compound	space group	case	method	remark	result
UPt2Si2	P4/nmm	-	MACE-MPA-0 (machine-learned potential)	-	enthalpy of formation -0.77 eV per atom
TaNb3Ru2Si4	Cm	-	r2SCAN+rVV10	doubtful: it includes the strain energy of another functional's geometry	enthalpy of formation -0.67 eV per atom
RbCaLuF6	P-6	-	PET-MAD-S 1.6 (machine-learned potential)	-	softest optical mode frequency at q = 0 (negative if unstable) 65.07 cm-1
MgZnSn	P63/mmc	in the MgZnGe lattice	r²SCAN	-	average nearest-neighbor distance ⟨d_NN⟩ 2.611 angstrom; mean bond length between the Sn site and its 3 nearest neighbours 2.396 angstrom
NaLiCrO4	I-4	-	HSE	-	calculated VBM–CBM gap 4.64 eV
IrNi7	Fm-3m	-1.5% axial strain in the [001] direction	GGA-PBEsol	-	magnetic moment per atom 0.49 μB/atom
NbS2	-	sheet	SevenNet-0 (machine-learned potential)	-	softest optical mode frequency at q = 0 (negative if unstable) 134.3 cm-1
Co4Ni5Pt	Amm2	shear strain of +1.8% between the [100] and [001] directions	CHGNet 0.3.0 (machine-learned potential)	-	strain energy per atom 0.868 meV atom⁻¹; shear stress σ_s 1.392 GPa
C10H10F6IN2P	C2/m	-	r2SCAN+D3(BJ)	-	calculated VBM–CBM gap 3.83 eV
TiPdNi2Ge2	P4mm	-	MN15-L	-	magnetic moment per atom 0.27 μB/atom
WMnFeZn	F-43m	in the WMnFeAl lattice	AM05	-	DOS near E_F (about ±0.2 eV) 0.909 states/eV per atom; mean Fermi velocity ⟨v_F⟩ 1.852 10⁵ m/s; spin polarisation of the electronic states near the Fermi level -72.86 %; largest atomic spin magnetic moment 0.592 μB
Sn3Sb6Te11Se	Cm	-	LAK	-	calculated VBM–CBM gap 0.32 eV